Simulation summary

Q: What does r²SCAN give for a Zn atom (bonded to 4 O; 2.54 Å from the defect) at interstitial H (charge -1; as a hydroxyl; nearest metals In at 2.5 Å, In at 2.5 Å, Zn at 2.5 Å, In at 2.8 Å and In at 3.0 Å) in amorphous In-Ga-Zn oxide (In:Ga:Zn = 4:1:1) (remark: such values missed their lab check; a learned potential made the glass; metals trap two of the electrons, and in HSE06 such forms are almost never as stable as charge +1; includes a lasting rearrangement of the glass)?
A: The ⁶⁷Zn quadrupolar coupling constant C_Q is -21.8 MHz and the quadrupolar asymmetry parameter ηQ is 0.48.

Task: estimate the one-shot HSE06 on r2SCAN+rVV10 orbitals and geometries result for I41/amd TiO₂ (anatase) as a freestanding (100) slab 8 cation layers thick ((2×1) surface cell, 3 extra O in peroxide form per face per 72 Å²) (remark: not checked against measurements).
Answer: surface energy (mean of both faces, relative to the crystal and free O2 at 0 K) 1.33 J/m^2, surface peroxide formation energy E_f per extra O atom (bare slab reference, O₂ reservoir, negative if favorable) 0.966 eV and IP − IP_bare (each from the bulk valence band edge and averaged over both faces) 0.25 eV

Task: estimate the r²SCAN result for a Ga atom (bonded to 5 O; 2.94 Å from the defect) at interstitial H (charge -1; as H on metal; nearest metals In at 1.9 Å, In at 2.2 Å, In at 2.7 Å, In at 2.8 Å and Ga at 2.9 Å) in amorphous indium gallium zinc oxide with an atomic ratio of In:Ga:Zn = 3:2:1 (remark: not checked against measurements; a learned potential made the glass; usually not the lowest form at this charge; without the cell's charged background, about 0.2 eV higher per unit of positive charge; with the core hole its sign may differ).
Answer: initial-state ΔBE(Ga 1s) vs. the Ga mean in the defect-free film 0.09 eV and initial-state Ga 1s core-level shift (CLS) from the same atom's binding energy in the pristine structure 0.04 eV

Q: What does harmonic transition-state theory on optB88-vdW//rev-vdW-DF2 give for CH₃N(a) → CH₂N(a) + H(a) on RuAl(110)-Al/Ru (remark: the same calculation in rev-vdW-DF2 missed its lab check on barriers)?
A: The log10 of the forward rate coefficient in s⁻¹ at 200 °C is 9.3, the log10 of the forward rate coefficient in s⁻¹ at 300 °C is 9.8, the log10 of the forward rate coefficient in s⁻¹ at 400 °C is 10.2 and the log10 of the backward rate constant in site⁻¹ s⁻¹ at 300 °C and unit coverages is 7.9.

Task: estimate the rev-vdW-DF2 result for the O/Pd(111) adlayer (O areal density 5.0 atoms nm⁻²) (remark: this method missed its lab check on pure metals).
Answer: average adsorption energy per O atom relative to H₂O(g) − H₂(g), negative if exothermic 1.01 eV

Task: estimate the r2SCAN+rVV10 on rescaled rev-vdW-DF2 geometries result for B_Ni in NiAl(100) (Al-terminated, site depth 1.4 Å) (B shifts off the site during geometry optimization) (remark: the same calculation in rev-vdW-DF2 missed its lab check on pure metals; the clean slab may be magnetic).
Answer: E_f(B_Ni) vs. BH₃(g) − 3/2 H₂(g) and FM solid Ni 0.07 eV

Task: estimate the LAK on r2SCAN geometries result for a Zn atom (bonded to 4 O; 2.52 Å from the defect) at interstitial H (charge -1; as a hydroxyl; nearest metals Zn at 2.5 Å, Zn at 2.6 Å, Zn at 2.7 Å, Zn at 2.8 Å and Zn at 2.9 Å) in Ga-Zn-O in the amorphous phase (Ga:Zn at. ratio 1:5) (remark: such values missed their lab check; a learned potential made the glass; metals trap two of the electrons, and in HSE06 such forms are almost never as stable as charge +1; includes a lasting rearrangement of the glass).
Answer: ⁶⁷Zn quadrupolar coupling constant C_Q 29.6 MHz

Q: What does r2SCAN on HSE06 geometries give for the complex formed by Ca at the Hf position and Ta at the Hf position in monoclinic HfO₂ (P2₁/c) (charge -2, spin 1/2, about C1 symmetry, nucleus: Hf with 7 O at 2.05 to 2.24 Å, 3.41 Å from the atom with the most spin) (remark: hardly checked against measurements for such a metal; the isotropic part lacks core polarization)?
A: The isotropic hyperfine coupling constant of ¹⁷⁷Hf is 18.4 MHz and the ¹⁷⁷Hf anisotropic hyperfine parameter b (A∥ = a + 2b) is -0.25 MHz.

Task: estimate the result of a mean-field microkinetic model on RPBE//rev-vdW-DF2 (worse than guessing on published processes) for thermal ALD of Ru on Ru(10-15) from Ru(chd)(CO)3, then CH3OH (doses: 10 Pa for 2 s then 100 Pa for 10 s, with 5 s purges, chd: 1,3-cyclohexadiene) (remark: this model missed its lab check; every site acts as a step edge in the model; the precursor already loosens a ligand as it lands; the model has no sink for the precursor's carbon, so any that stays limits growth; unlimited, CVD-like growth from an endless supply of gas; not yet steady).
Answer: net Ru GPC at 200 °C 1.2 atoms/nm², net Ru GPC at 300 °C 3.4 atoms/nm² and net Ru GPC at 400 °C 110 atoms/nm²

Task: estimate the LDA result for (Nb, N) co-substituted perovskite BaTiO₃ (1 Nb on Ti sites and 1 N on O sites per 8 formula units) (lowest-energy configuration found, zero stress, space group Cm, pseudocubic axes with a ≤ b ≤ c) (remark: the same calculation in PBEsol on the r2SCAN+rVV10 structure missed its lab check).
Answer: high-frequency dielectric constant along a 6.28, clamped-ion permittivity along the b axis 6.28 and optical dielectric constant along the c axis 6.33

Q: What does optB86b-vdW on r2SCAN geometries give for migration of the Ga interstitial in ruthenium silicide RuSi (Pm3̄m) (remark: not checked against measurements; sensitive to the numerical settings)?
A: The barrier to long-range 3D migration is 1.18 eV, the highest saddle-point energy along the Ga diffusion path relative to bulk Ga is 7.40 eV and the diffusion barrier between interstitial sites, excluding paths that rest on a host atom's site is 1.26 eV.

Task: estimate the harmonic transition-state theory on rev-vdW-DF2 result for bond scission in Ta(CH₃)₂(NH)Cl₂* to give Ta(CH₃)(NH)Cl₂* and CH₃* on the N-terminated ε-TaN(101̄1) slab (remark: this method missed its lab check on barriers).
Answer: log10 of the forward rate coefficient in s⁻¹ at 200 °C 6.1, log10 of the forward rate coefficient in s⁻¹ at 300 °C 7.4 and log10 of the forward rate coefficient in s⁻¹ at 400 °C 8.3

Q: What does rev-vdW-DF2 give for the band of the antisymmetric N-C stretch of CH3 bonded to N (mixed with the rock of CH3 bonded to N; 2 modes per cell) at the reacting site after the step O-SiMe3* + Sn(NMe2)4 → O-Sn(NMe2)3* + SiMe3(NMe2) (earlier: SiMe3(NMe2) binds at O-H and loses NMe2 as HNMe2) on α-cristobalite SiO2(101) with 4.9 single silanols per nm² (1.6 nm² cell) (remark: such values missed their lab check in r2SCAN+rVV10; the product may have lower forms)?
A: The intensity-weighted mean harmonic frequency is 1162 cm-1.

Q: What does r²SCAN give for a near-interface V_O–F complex for Al-doped HfO₂/SiO₂ on Si(001) (0.5 Å into the amorphous SiO2 from interface 2, the first interface of SiO2 with HfO2) (remark: one site in one model; not checked against measurements)?
A: The binding energy of F relative to a free F atom (positive if bound), charge state 0 before and after binding is 3.69 eV.

Task: estimate the HSE result for Ru on Zr's site in monoclinic ZrO2 (P21/c) (charge +2, spin 1, about C1 symmetry, nucleus: Zr with 7 O at 2.04 to 2.27 Å, 3.45 Å from the atom with the most spin) (remark: not checked against measurements; the ground state is unsure).
Answer: quadrupolar coupling constant of ⁹¹Zr -28.0 MHz and electric field gradient asymmetry parameter 0.40

Q: What does LAK ΔSCF on r2SCAN geometries give for a Mo atom (bonded to 1 F at 2.14 Å, 1 O at 2.22 Å and 8 Mo at 2.65 to 3.17 Å; bonded to the added F; in the electrode's outer plane) at interstitial F (1.7 Å into the amorphous SiO2 from the electrode's outer plane) in a stack of amorphous SiO₂ film with Mo(110) top and bottom electrodes and 1.8 × 10¹⁴ cm⁻² of extra oxygen (remark: atoms' shifts narrowly missed their lab check; one small model of the interface; the stack has a lower, rebuilt form)?
A: The Mo 3d binding energy shift with respect to the same atom without the defect is 0.25 eV.

Task: estimate the PBE0-D3(BJ)/SMD//B3LYP-D4 result for the aqueous oxidation of the Si-H bond of SiH(GeH3)2-H (a cluster model of SiGe) by H2SO5 (3 further explicit waters, etchant at 1 mol/L, its parts already together, one-step oxidation) (remark: this method missed its lab check; the change with temperature is unreliable; B3LYP-D4 and ωB97M-V disagree, so the saddle may be misplaced).
Answer: per-bond log10 TST rate (rate in s⁻¹) for 1 M preassociated etchant at T = 80 °C -3.5 and per-bond log10 TST rate (rate in s⁻¹) for 1 M preassociated etchant at T = 130 °C -2.5

Task: estimate the scalar-relativistic r2SCAN result for the lanthanum–rhenium neutral-atom pair in isolation (lowest electronic state found, relative to the separated-atom limit) (remark: not checked against measurements).
Answer: pair interaction energy at an interatomic distance of 0.9 Å 501.7 eV and pair interaction energy at an interatomic distance of 1 Å 310.2 eV

Q: What does BEEF-vdW on rev-vdW-DF2 geometries give for an ordered monolayer of the thiol C11H22S (R-SH → RS* + ½ H2, R = undec-10-enyl) on bare (111)-oriented aluminum surface (grafting density 4.84 molecules/nm², 1 per simulation cell) (remark: not checked against measurements)?
A: The substrate workfunction (WF) before SAM deposition is 4.32 eV.

Task: estimate the DD-PBE0 on HSE06 geometries result for Al on Hf's site next to Ti on Hf's site in HfZrO4 (Pc) (polar orthorhombic phase, Hf and Zr in alternate (001) planes, charge -2, spin 1/2, about C1 symmetry, nucleus: Zr with 7 O at 2.05 to 2.24 Å, 3.39 Å from the atom with the most spin).
Answer: spin density integrated over the atom's Voronoi cell 0.003 electrons

Task: estimate the ωB97X-D3(BJ) result for the transition state of the gas-phase reaction Mo((CH3)3CN)2(N(CH3)2)2 + SiH3OH → Mo((CH3)3CN)2(N(CH3)2)(OSiH3) + HN(CH3)2 (singlet path; second reactant: a molecular model of a lone silanol, in its smallest model; surface modeled: silica).
Answer: imag. freq. (abs. value) 713 cm-1 and Σq_Hirshfeld (atoms of reactant 1) 0.23 e

Task: estimate the r2SCAN + one-dimensional multiphonon theory with HSE06 coupling result for Mg on Si's site next to Mg on Si's site in 4H-SiC (P63mc) (on the hexagonal site of Si and the quasi-cubic site of Si, net spin 2 μB at charge 0 and 3 μB at charge -1, in a metastable form at charge -1) (remark: the spin is unsure; may be a broken-symmetry spin state; from an extrapolated curve; near or past the s-wave limit, so it only shows fast capture; depends on where the coupling is taken; such values missed their lab check badly, and real capture can be far faster).
Answer: hole capture cross-section σp at 300 K via direct multiphonon emission, defect charge q = -1 before capture 1.5e-13 cm²

Q: What does rev-vdW-DF2 give for CH4 adsorbed on Al-terminated γ-TiAl(110) precovered with 4.4 Al(CH3) per nm² (1.37 nm² cell)?
A: The q_Bader(ads) is -0.02 e, the ΔWF on adsorption is -0.02 eV and the top harmonic vibrational frequency of the adsorbed species is 3063 cm-1.

Q: What does r2SCAN+rVV10//rev-vdW-DF2 give for solid C8H20Sb2 (SMILES C[CH2][Sb]([CH2]C)[Sb]([CH2]C)[CH2]C) (P21/c molecular crystal with 4 formula units in the primitive unit cell) (remark: the same calculation in rev-vdW-DF2 missed its lab check on differences between like compounds; melting and decomposition are ignored; the crystal's bond lengths may be wrong, to judge by measurements; the crystal's vibrations may need more k-points; the crystal's structure is less sure, from a coarse mesh)?
A: The log10 of the vapor pressure in Pa at 25 °C is -3.1, the log10 of the vapor pressure in Pa at 100 °C is 0.8, the log10 of the vapor pressure in Pa at 150 °C is 2.6, the log10 of the vapor pressure in Pa at 200 °C is 4.0 and the temperature giving 1 Torr saturation vapor pressure over the solid is 410 K.